Calculated properties

crystal  space group  system  theory  remark  VBM depth below vacuum [eV]  measured
GeSi2N4  P21/m, monoclinic  (010) facet, film thickness 7.4 Å  DFT (PBE)  -  5.82  -
CaCuP  P63/mmc  (11-20) surface, 8.1 Å film  rev-vdW-DF2  -  3.91  -
GaAl2P3  Imm2, orthorhombic  (010) facet, film thickness 17.4 Å  HSE06@PBE  -  6.01  -
In2Ga2AlP5  Imm2  (010) surface, 6.0 Å film  TPSS  -  5.17  -
Sc2TiSiO7  Cm, monoclinic  (010) facet, film thickness 8.7 Å  HSE06 hybrid DFT  -  7.47  -
ordered Hg0.8Zn0.2S  R3m, rhombohedral  (11-20) facet, film thickness 4.2 Å  DFT (PBE)  -  5.73  -
ordered Ga0.5Al0.5As  Pmn21, orthorhombic  (110) facet, film thickness 3.6 Å  DFT-LDA  -  5.03  -
CdSe  -  (10-10) thin film, thickness of about 15 Å, with substitution of the outermost Se by S  RPBE  -  5.69  -
CaAl2Si2-type BaCd2As2  P-3m1, trigonal  (10-11) facet, film thickness 13.9 Å  r2SCAN+D3(BJ)-ATM  -  4.49  -
ZnO  F-43m  (110) surface, 8.1 Å film  r2SCAN meta-GGA  -  6.06  ZnO (P63mc): ionisation energy = 7.82 eV (photothreshold)
ordered In0.5Ga0.5Se  -  2D slab  HSE06 hybrid DFT  doubtful  6.35  -
NaCl-type CsCl  -  (110) facet, film thickness 17.5 Å  DFT (PBEsol)  -  5.48  CsCl (Pm-3m): ionisation energy = 7.71 eV (photoelectric threshold)